Simulation summary

Compound & Case & Functional & Remark & min. Si-O bond distance [angstrom] & Longest Si-O bond distance [angstrom] & Surface–adsorbate Si–N bond length [angstrom] \\
\hline
dried non-crystalline SiO$_2$ with strained, surface-exposed Si and free OH at an areal density of 1.4 nm⁻² & surface Si atom (bonded to 4 O, and to N of the adsorbate; 1.5 Å below the adsorbate-free surface's top heavy atom) beside intact adsorbed pyridine, coverage 0.69 per nm² & r2SCAN+rVV10 & one small patch, and a learned potential made the glass; the surface is metastable, as it has a lower form & 1.70 & 1.74 & 1.89 \\